First-principles data

We ran r²SCAN+rVV10 on Sr4As2O in I4/mmm and found that its magnetic moment per atom is 0.0 μB/atom.

When SrTa2Ir2 in I4/mmm is calculated with DFT (r2SCAN), the magnetic moment per atom is 0.0 μB/atom.

When YNi4Si in Cmmm is calculated with DFT (r2SCAN), the magnetic moment per atom is 0.0 μB/atom.

We ran r²SCAN+rVV10 on Na6ZnBr8 in Fm-3m and found that its magnetic moment per atom is 0.0 μB/atom.

When ScAlO3 perovskite in Pnma is calculated with r²SCAN0, the magnetic moment per atom is 0.0 μB/atom.

When MnAl3 in Pnma is calculated with DFT (r2SCAN), the magnetic moment per atom is 0.0 μB/atom.

When Zr3Pd4Bi4 in I-42m is calculated with DFT (r2SCAN), the magnetic moment per atom is 0.0 μB/atom.

When L12 HfAl3 in Pm-3m is calculated with DFT (r2SCAN), the magnetic moment per atom is 0.0 μB/atom.

When BiAsO4 in P2_1/c is calculated with DFT (r2SCAN), the magnetic moment per atom is 0.0 μB/atom.

When KBa3N in P63/mmc is calculated with DFT (r2SCAN), the magnetic moment per atom is 0.0 μB/atom.

When W2Mn3Si in P6_3/mmc is calculated with DFT (r2SCAN), the magnetic moment per atom is 0.0 μB/atom.

We ran DFT (r2SCAN) on antiperovskite Ti3TlC and found that its magnetic moment per atom is 0.0 μB/atom.

When Ba6BiP3 in P21/m is calculated with r²SCAN+rVV10, the magnetic moment per atom is 0.0 μB/atom.

We ran r²SCAN+rVV10 on BaCaGeS4 in P2_1/m and found that its magnetic moment per atom is 0.0 μB/atom.

We ran DFT (r2SCAN) on SrMg2O3 in P-3m1 and found that its magnetic moment per atom is 0.0 μB/atom.

We ran DFT (r2SCAN) on MgRu2Si in Cmcm and found that its magnetic moment per atom is 0.0 μB/atom.

We ran DFT (r2SCAN) on InNbO3 in Fd-3m and found that its magnetic moment per atom is 0.0 μB/atom.

When ordered Ta0.5Nb0.5Al3 in P4/mmm is calculated with DFT (r2SCAN), the magnetic moment per atom is 0.0 μB/atom.

We ran DFT (r2SCAN) on θ-CuAl2 and found that its magnetic moment per atom is 0.0 μB/atom.

We ran DFT (r2SCAN) on double perovskite Sr2YSbO6 and found that its magnetic moment per atom is 0.0 μB/atom.

When La3AlGe in Pmc2_1 is calculated with DFT (r2SCAN), the magnetic moment per atom is 0.0 μB/atom.

When Sc2TaPd9 in P4/mmm is calculated with DFT (r2SCAN), the magnetic moment per atom is 0.0 μB/atom.

We ran DFT (r2SCAN) on Cu2CdIn2Se5 in C2221 and found that its magnetic moment per atom is 0.0 μB/atom.

We ran r²SCAN+rVV10 on ZnH4C4O4 in C2/c and found that its magnetic moment per atom is 0.0 μB/atom.

When ludwigite-type Ni2GaO2(BO3) is calculated with r²SCAN+U, the magnetic moment per atom is 0.0 μB/atom.

We ran r²SCAN+rVV10 on chalcopyrite MgSiAs2 in I-42d and found that its magnetic moment per atom is 0.0 μB/atom.

We ran DFT (r2SCAN) on Hf3SnO8 in P2 and found that its magnetic moment per atom is 0.0 μB/atom.

We ran r²SCAN+rVV10 on La2SnSe in R-3m and found that its magnetic moment per atom is 0.0 μB/atom.

When L10 CuAu is calculated with DFT (r2SCAN), the magnetic moment per atom is 0.0 μB/atom.

When BaSeO4 in Pnma is calculated with DFT (r2SCAN), the magnetic moment per atom is 0.0 μB/atom.

When Sr2AlSbO6 in Fm-3m is calculated with DFT (r2SCAN), the magnetic moment per atom is 0.0 μB/atom.

When BaCdO2 in Pnma is calculated with r²SCAN+rVV10, the magnetic moment per atom is 0.0 μB/atom.